{"compound": "Cu2AlGaSeTe3", "space_group": "Cm", "method": "sX-LDA", "calculated energy gap [eV]": 0.58}
{"compound": "Bi4Rh", "space_group": "P4/nbm, no. 125", "system": "(110)-oriented surface, 6.6 Å thick film", "method": "hybrid DFT (HSE06)", "calculated energy gap [eV]": 0.00, "measured": "bulk Bi4Rh (hexagonal): band gap 0 eV (a metal, no gap)"}
{"compound": "CoNi3", "space_group": "P-6m2, no. 187", "system": "(11-20)-oriented surface, 4.9 Å thick film", "method": "HSEsol", "calculated energy gap [eV]": 0.00}
{"compound": "Al2NbRh", "space_group": "P4/mmm, no. 123", "method": "hybrid DFT (HSE06)", "calculated energy gap [eV]": 0.00}
{"compound": "AlPSe3", "space_group": "R3, no. 146", "system": "2D slab, 2-layer slab", "method": "rVV10", "calculated energy gap [eV]": 0.23}
{"compound": "Al2Ga3N2P3", "space_group": "Cm, no. 8", "system": "(010)-oriented surface, 3.6 Å thick film", "method": "hybrid DFT (HSE06)", "calculated energy gap [eV]": 3.24}
{"compound": "B2 AlSc", "space_group": "Pm-3m, no. 221", "method": "MN15-L", "calculated energy gap [eV]": 0.00}
{"compound": "AgMgPdY", "space_group": "F-43m, no. 216", "system": "(110)-oriented surface, 21.6 Å thick film", "method": "HSE03", "calculated energy gap [eV]": 0.00}
{"compound": "Ca4FH7", "space_group": "P-43m, no. 215", "method": "hybrid DFT (HSE06)", "calculated energy gap [eV]": 2.17}
{"compound": "Ba2Pb", "space_group": "Pnma", "method": "DFT (PBEsol)", "calculated energy gap [eV]": 0.00}
{"compound": "La2Mg3Sr", "space_group": "P4/mmm, no. 123", "system": "(101)-oriented surface, 15.1 Å thick film", "method": "DFT (r2SCAN)", "calculated energy gap [eV]": 0.00}
{"compound": "BrSbSr2", "space_group": "I4_1/amd, no. 141", "method": "hybrid DFT (HSE06)", "calculated energy gap [eV]": 1.66}
{"compound": "Sn2STe", "space_group": "Pmc21", "system": "(010) surface, 9.2 Å film", "method": "DFT (r2SCAN)", "remark": "doubtful: the cells may differ in a second way, such as a distortion that only some of them made, so their differences needn't come from the stated change", "calculated energy gap [eV]": 1.00}
{"compound": "InSe4Y5", "space_group": "I4/m, no. 87", "system": "(100)-oriented surface, 9.2 Å thick film", "method": "hybrid DFT (HSE06)", "calculated energy gap [eV]": 0.00}
{"compound": "BaBi2NiO12SrTe2", "space_group": "R3, no. 146", "method": "hybrid DFT (HSE06)", "calculated energy gap [eV]": 4.33}
{"compound": "Fe2Ir8Ru", "space_group": "C2/m, no. 12", "method": "PBEsol+DMFT", "remark": "not the ground state", "calculated energy gap [eV]": 0.00}
{"compound": "MoO6TiV", "space_group": "P4_2nm, no. 102", "system": "(100)-oriented surface, 9.4 Å thick film", "method": "DFT (LDA)", "remark": "doubtful: the gap is so narrow that the bands may be crossed or inverted", "calculated energy gap [eV]": 0.09}
{"compound": "Au4RhY5", "space_group": "P4/mmm, no. 123", "system": "(110)-oriented surface, 9.9 Å thick film", "method": "HISS", "calculated energy gap [eV]": 0.00}
{"compound": "Sc2Co3Al", "system": "(10-10) film, about 9 Å thick (on the ordered crystal's own axes)", "method": "HSE12s", "calculated energy gap [eV]": 0.00}
{"compound": "BaCo2B2", "space_group": "I4/mmm", "system": "(101) surface, 13.7 Å film", "method": "DFT (PBEsol)", "calculated energy gap [eV]": 0.00}
{"compound": "Bi3SbSe6", "space_group": "P2_1/m, no. 11", "system": "(010)-oriented surface, 4.1 Å thick film", "method": "hybrid DFT (HSE06)", "calculated energy gap [eV]": 2.19}
{"compound": "AlCoRhZn", "space_group": "F-43m, no. 216", "system": "(110)-oriented surface, 10.3 Å thick film", "method": "HSE12s", "calculated energy gap [eV]": 0.00}
{"compound": "Fe2RuZr3", "space_group": "P4/mmm, no. 123", "system": "(101)-oriented surface, 12.0 Å thick film", "method": "HISS", "calculated energy gap [eV]": 0.00}
{"compound": "AgAl3NiPt", "space_group": "P3m1, no. 156", "system": "(11-20)-oriented surface, 5.8 Å thick film", "method": "hybrid DFT (HSE06)", "calculated energy gap [eV]": 0.00}
{"compound": "Mo2V", "space_group": "I4/mmm, no. 139", "system": "(001)-oriented surface, 18.4 Å thick film", "method": "DFT (r2SCAN)", "calculated energy gap [eV]": 0.00}
{"compound": "Al3Ge2NiY3", "space_group": "P-62m, no. 189", "method": "HSE12s", "calculated energy gap [eV]": 0.00}
{"compound": "Pd3In2Sb", "space_group": "Cmcm", "system": "(110) surface, 12.2 Å film", "method": "r²SCAN+SOC", "calculated energy gap [eV]": 0.00}
{"compound": "MoTa2Ti", "space_group": "Immm, no. 71", "system": "(010)-oriented surface, 6.9 Å thick film", "method": "hybrid DFT (HSE06)", "calculated energy gap [eV]": 0.00}
{"compound": "ScSb", "space_group": "P63/mmc", "method": "r²SCAN+SOC", "calculated energy gap [eV]": 0.00}
{"compound": "AgCuSc2Sr2Te6", "space_group": "Amm2, no. 38", "method": "hybrid DFT (HSE06)", "calculated energy gap [eV]": 1.08}
{"compound": "InNTi2", "space_group": "R-3m, no. 166", "method": "hybrid DFT (HSE06)", "calculated energy gap [eV]": 0.00, "measured": "InNTi2 (Cr2AlC type, P63/mmc): band gap 0 eV (a metal, no gap)"}
{"compound": "BrCaI2Rb", "space_group": "P2_1/m, no. 11", "system": "(010)-oriented surface, 9.2 Å thick film", "method": "HISS", "calculated energy gap [eV]": 4.96}